lithium copper silver oxide (LiCuAg$_6$O$_4$) in C2, +1% biaxial strain in the (010) plane by DFT (PBE) => total energy per atom referenced to zero strain 0.639 meV atom⁻¹, mean in-plane normal stress in the tension-positive convention 0.763 GPa
8H-SZn, +2% uniaxial strain along [0001] by Stillinger-Weber (force field) => total energy per atom referenced to zero strain 1.522 meV atom⁻¹, uniaxial stress σ (positive in tension) 1.255 GPa
wurtzite InSb in P63mc, +2% biaxial strain in the (11-20) plane by DFT (PBE) => total energy per atom referenced to zero strain 6.131 meV atom⁻¹, mean in-plane normal stress in the tension-positive convention 1.401 GPa
titanium oxide (TiO$_2$) in P3$_1$21, +0.5% uniaxial strain along [0001] by DFT (PBE) => total energy per atom referenced to zero strain 0.061 meV atom⁻¹, uniaxial stress σ (positive in tension) 0.227 GPa
Mn-Fe-Ni compound MnFe$_3$Ni$_{12}$ in P4/mmm, -1.6% biaxial strain in the (001) plane by SevenNet-0 (machine-learned potential) => total energy per atom referenced to zero strain 3.026 meV atom⁻¹, mean in-plane normal stress in the tension-positive convention -2.783 GPa
Al$_3$As$_3$B$_2$P$_2$ in R3m, -3% biaxial strain in the (11-20) plane, other dimensions held by MACE-MPA-0 (machine-learned potential) => total energy per atom referenced to zero strain 21.42 meV atom⁻¹, mean in-plane normal stress in the tension-positive convention -6.488 GPa
potassium lanthanum oxide (KLaO$_2$) in R-3m, +1.2% biaxial strain in the (10-10) plane by DFT (PBE) => total energy per atom referenced to zero strain 2.204 meV atom⁻¹, mean in-plane normal stress in the tension-positive convention 1.516 GPa
ordered Ta$_{0.5}$Nb$_{0.5}$Co$_3$ in P4/mmm, +3.6% shear strain between [110] and [001] by SevenNet-0 (machine-learned potential) => total energy per atom referenced to zero strain 4.006 meV atom⁻¹, τ$_{shear}$ 2.962 GPa